DFT results

At the DFT (PBE) level, PdCoFe2 in P4/mmm (on the lattice of Fe2CoNi) shows a total magnetic moment per atom of 1.90 μB per atom.